Simulation summary

Formula & Space group & Theory & Remark & Top optical phonon [cm-1] \\
\hline
Al1 Nb2 Ta1 & P4/mmm, no. 123 & WC & without LO-TO splitting & 304 \\